Simulation summary

We ran r²SCAN on Pt4Ga3Ge in Pm and found that its mean Bader charge (Pt) is -0.77 e, its mean Bader charge (Ga) is 0.81 e and its mean Bader charge (Ge) is 0.67 e.
When MgAg6Al in P-6m2, #187 is calculated with r²SCAN, the mean Bader charge (Mg) is 1.57 e, the mean Bader charge (Ag) is -0.43 e and the mean Bader charge (Al) is 1.01 e.
We ran r²SCAN on Ta3VGa2C2 in P3m1, #156 and found that its mean Bader charge (Ta) is 1.32 e, its mean Bader charge (V) is 1.25 e, its mean Bader charge (Ga) is -0.66 e and its mean Bader charge (C) is -1.95 e.
We ran r²SCAN+rVV10 on GdSbAt6 in C2, #5 and found that its mean Bader charge (Gd) is 1.78 e, its mean Bader charge (Sb) is 0.83 e and its mean Bader charge (At) is -0.43 e.
We ran r²SCAN on Zn2Ti2SnO7 in Cmcm, #63 and found that its mean Bader charge (Zn) is 1.34 e, its mean Bader charge (Ti) is 2.22 e, its mean Bader charge (Sn) is 1.52 e and its mean Bader charge (O) is -1.24 e.
We ran r²SCAN on RaBi6O4(PO4)4 in P-1 and found that its mean Bader charge (Ra) is 1.69 e, its mean Bader charge (Bi) is 2.06 e, its mean Bader charge (P) is 3.86 e and its mean Bader charge (O) is -1.47 e.
We ran r²SCAN+rVV10 on FrYbS2 in R-3m and found that its mean Bader charge (Fr) is 0.79 e, its mean Bader charge (Yb) is 1.88 e and its mean Bader charge (S) is -1.34 e.
We ran r²SCAN on Rb2HfO2(OH)2 in C2/m and found that its mean Bader charge (Rb) is 0.85 e, its mean Bader charge (Hf) is 2.66 e, its mean Bader charge (O) is -1.37 e and its mean Bader charge (H) is 0.55 e.